Calculated properties

We ran RPBE//r2SCAN+rVV10 on the reaction Ru(tmm)(CO)3 → Ru(CO)3* + tmm* (Ru(tmm)(CO)3 = tricarbonyl(trimethylenemethane)ruthenium) on W(110) with a (2×1) overlayer of 0.5 ML O in threefold hollow sites (1.13 nm² supercell) (remark: not checked against measurements) and found that its adsorbed-product state energy with respect to the isolated reactants (with annealing of the surface) is 0.28 eV.
We ran transition-state theory on optB88-vdW//r2SCAN+rVV10 on the reaction [C2H3O2]* + TiCl4 → Cl* + [C2H3O2]TiCl3* at a full inhibitor layer of acetic acid (bound by AcOH → C2H3O2* + ½ H2; 7.6 per nm²), less one molecule per cell, on bare ruthenium(0001) (surface cell area 1.57 nm², p = 10 Pa) (remark: not checked against measurements; from a constrained structure, not a true saddle; the product can fall back, so it assumes a further step that takes 1 s; with estimated vibrations) and found that its log10 of the site-normalized net reaction rate in s⁻¹ at 150 °C, with competing channels neglected is 2.3.
We ran optB88-vdW//r2SCAN+rVV10 on the reaction Cl* + Hf(OtBu)4 → OtBu* + HfCl(OtBu)3 (Hf(OtBu)4 = tetrakis(tert-butoxo)hafnium) on m-HfO₂(-111) with surface chlorine in both bridging (6.9 nm⁻²) and terminal (2.3 nm⁻²) positions (1.31 nm² supercell) (remark: not checked against measurements; includes the strain of a crowded layer) and found that its reaction energy to the adsorbed products, relative to the separated reactants is -1.39 eV, its reaction energy between isolated reactants and isolated products is -0.45 eV and its desorption energy E_des of the gas-phase product is 0.94 eV.
When the reaction C2H5S* → C2H5* + S* at a full inhibitor layer of diethyl disulfide (bound by Et2S2 → 2 C2H5S*; 2.8 per nm²) on bare (100) face of TiN (1.78 nm² supercell) is calculated with transition-state theory on rev-vdW-DF2//r2SCAN+rVV10 (remark: r2SCAN+rVV10 missed its lab check on layers' densities and losses; a lower path may exist; the loss may only thin the layer; the product can fall back, so it assumes a further step that takes 1 s; the products may lie far above their lowest places; with estimated vibrations), the log10 of the site-normalized net reaction rate in s⁻¹ at 150 °C, with competing channels neglected is -16.9, the log10 of the site-normalized net reaction rate in s⁻¹ at 250 °C, with competing channels neglected is -13.7, the log10 of the site-normalized net reaction rate in s⁻¹ at 350 °C, with competing channels neglected is -11.5 and the log10 of the site-normalized net reaction rate in s⁻¹ at 450 °C, with competing channels neglected is -9.9.
When the reaction ZnEt2 → ZnEt* + Et* (ZnEt2 = diethylzinc) at a full inhibitor layer of butanethiol (bound by BuSH → C4H9S* + ½ H2; 5.9 per nm²) on bare Mo(110) (1.54 nm² cell) is calculated with rev-vdW-DF2//r2SCAN+rVV10 (remark: not checked against measurements; from a constrained structure, not a true saddle; the inhibitors move aside, over an unknown barrier; the top may be a constrained point on the way into the layer), the TS energy relative to separated reactants is 1.63 eV and the E_TS(inhibited) − E_TS(uninhibited), each at its best site is 3.29 eV.
We ran transition-state theory on r2SCAN+rVV10 on the reaction MoO2Br* + H2 → MoHO2* + HBr on a-MoO₃ (4.1 OH nm⁻²), modelling the native oxide of molybdenum, bearing the surface product of O-H* + MoO₂Br₂ → O-MoO₂Br* + HBr (surface cell area 1.46 nm², p = 10 Pa) (remark: not checked against measurements; one patch of a glass that a learned potential made; the precursor's own reaction is doubtful) and found that its Arrhenius activation energy of the reaction from the adsorbed state at 250 °C is 1.21 eV, its log10 of the prefactor of the reaction from the adsorbed state in s⁻¹ at 250 °C is 9.5, its common logarithm of the forward reaction rate coefficient (per second, from the adsorbed state) at 250 °C is -2.2, its base-10 logarithm of the reverse rate coefficient in s⁻¹ at 250 °C is 10.5, its Arrhenius activation energy for desorption of the gaseous product at 250 °C is 0.28 eV and its log10 A (s⁻¹) for desorption of the gaseous product at 250 °C is 14.8.
We ran transition-state theory on rev-vdW-DF2//r2SCAN+rVV10 on the reaction RuCp2 → Ru(C5H5)* + C5H5* (opening one of the surface's Si-N bonds; RuCp2 = bis(cyclopentadienyl)ruthenium) on amorphous Si₃N₄ bearing 4.3 fluorine atoms and 4.3 NH groups per square nanometer (surface cell area 1.16 nm², p = 10 Pa) (remark: this method missed its lab check on sticking probabilities; a higher saddle may lie on the way; crowded by its periodic images; its edge-sharing tetrahedra may be unusually reactive; one patch of a glass that a learned potential made; the saddle covers only part of the step; the slab has a lower form; with estimated vibrations) and found that its common logarithm of the forward reaction rate coefficient (per second, from the adsorbed state) at 250 °C is -13.8.
We ran transition-state theory on HSE06-D3(BJ)//r2SCAN+rVV10 on the reaction MoO2(acac)* + H2 → MoHO2* + Hacac on a-TiO₂/O-MoO₂(acac)* with 4.1 OH nm⁻², formed via O-H* + MoO₂(acac)2 → O-MoO₂(acac)* + Hacac (surface cell area 1.46 nm², p = 10 Pa) (remark: not checked against measurements; a higher saddle may lie on the way; one patch of a glass that a learned potential made; the precursor's own reaction is doubtful) and found that its log10 of the site-normalized net reaction rate in s⁻¹ at 150 °C, with competing channels neglected is -14.9, its log10 of the site-normalized net reaction rate in s⁻¹ at 250 °C, with competing channels neglected is -11.1, its log10 of the site-normalized net reaction rate in s⁻¹ at 350 °C, with competing channels neglected is -8.7 and its log10 of the site-normalized net reaction rate in s⁻¹ at 450 °C, with competing channels neglected is -7.0.
When the reaction HfCl4 → HfCl3* + Cl* at a full inhibitor layer of CF3C2H4SH (bound by CF3C2H4SH → C3H4SF3* + ½ H2; 6.1 per nm²) on bare copper(111) (surface cell area 1.48 nm², p = 10 Pa) is calculated with transition-state theory on rev-vdW-DF2//r2SCAN+rVV10 (remark: not checked against measurements; a higher saddle may lie on the way; a surface atom is drawn up, over an unknown barrier; an unconfirmed saddle; the product can fall back, so it assumes a further step that takes 1 s; with estimated vibrations), the log10 of the site-normalized net reaction rate in s⁻¹ at 150 °C, with competing channels neglected is -45.8, the log10 of the site-normalized net reaction rate in s⁻¹ at 250 °C, with competing channels neglected is -39.4 and the log10 of the site-normalized net reaction rate in s⁻¹ at 350 °C, with competing channels neglected is -35.0.
We ran optB88-vdW//r2SCAN+rVV10 on the reaction Ru(chd)(C6H5)* + H2 → RuH(C6H5)(chd·H)* on Cu2O(100) with 5.6 bridging OH per nm² (a model of copper's native oxide), carrying the product of Ru(C6H6)(chd) → C12H13Ru* + H* (by C-H scission, and then H2O leaves to the gas, taking the surface's OH with it) (1.43 nm² supercell) (remark: not checked against measurements; the precursor's own reaction is doubtful) and found that its adsorbed-product state energy with respect to the isolated reactants (with annealing of the surface) is -0.30 eV.
We ran optB88-vdW//r2SCAN+rVV10 on the reaction C10H23OSi* + H* → C10H24OSi at a full inhibitor layer of (dimethylamino)dimethyl(octyl)silane (bound by SiMe2(nOct)(NMe2) + H* → SiC10H23* + C2H7N; 2.8 per nm²) on amorphous SiO2 with 4.1 OH per nm² (1.45 nm² cell) (remark: r2SCAN+rVV10 missed its lab check on layers' densities and losses; a higher saddle may lie on the way; an unconfirmed saddle; one patch of a glass that a learned potential made; the slab has a lower form) and found that its activation energy is 1.61 eV.
When H2 adsorbed on hydroxylated monoclinic ZrO2(-111), with 4.5 bridging OH per nm², carrying the product of O-H* + MoO2(acac)2 → O-MoO2(acac)* + Hacac (1.33 nm² cell, gas at 10 Pa) is calculated with transition-state theory on rev-vdW-DF2//r2SCAN+rVV10 (remark: not checked against measurements), the log10 of the fractional coverage of physisorbed or chemisorbed intact molecules in equilibrium with the gas at 250 °C, not counting reactions is -8.1.
When the reaction Ru(tmm)(CO)3 → RuC7H6O3* (in which the surface's O-H bond parts; Ru(tmm)(CO)3 = tricarbonyl(trimethylenemethane)ruthenium) on (0001)-oriented hexagonal La₂O₃ with a hydroxyl-terminated surface carrying 10.0 OH sites per nm² (1.20 nm² supercell) is calculated with HSE06-D3(BJ)//r2SCAN+rVV10 (remark: r2SCAN+rVV10 missed its lab check on barriers; includes a rearrangement of the surface; the slab has a lower form; the surface has many forms, and lower ones may exist), the barrier height measured from the adsorbed state is 0.71 eV.
When the reaction O-H* + MoCp2H2 → O-MoH2(C5H5)* + CpH (MoCp2H2 = bis(cyclopentadienyl)dihydridomolybdenum) on amorphous Ta₂O₅ with 4.7 OH per 100 Å² of surface (1.27 nm² supercell) is calculated with optB88-vdW//r2SCAN+rVV10 (remark: not checked against measurements; one patch of a glass that a learned potential made; the slab has a lower form), the reaction energy to the adsorbed products, relative to the separated reactants is -0.49 eV, the reaction energy between isolated reactants and isolated products is 0.81 eV, the annealed-surface reaction energy, separated reactants to separated products is 0.70 eV and the desorption energy E_des of the gas-phase product is 1.30 eV.
When the initial uptake of bis(ethylbenzene)molybdenum with no inhibitor on bare Mo(110) vs. bare amorphous Al₂O₃ (precursor partial pressure 10 Pa) is calculated with transition-state theory on rev-vdW-DF2//r2SCAN+rVV10 (no better than guessing on published processes) (remark: this method missed its lab check on sticking probabilities; first steps on ideal surfaces, not a film's selectivity; one patch of a glass that a learned potential made; the limits are for a further step that takes 1 s or no time; this approach missed its lab check on selectivity; uptake on Mo(110) may be too high; uptake on bare Al2O3 is rough), the lower limit of the log₁₀ uptake-rate ratio, Mo(110) to bare Al₂O₃, at 150 °C is 0.0 and the maximum estimated log10 of the Mo(110) to bare Al₂O₃ uptake-rate ratio at 150 °C is 6.6.
When dimethylbis(methylcyclopentadienyl)hafnium adsorbed on bare Co(0001) (1.47 nm² cell, gas at 10 Pa) is calculated with transition-state theory on rev-vdW-DF2//r2SCAN+rVV10 (remark: this method missed its lab check on desorption), the log10 of the fractional coverage of physisorbed or chemisorbed intact molecules in equilibrium with the gas at 250 °C, not counting reactions is -4.1.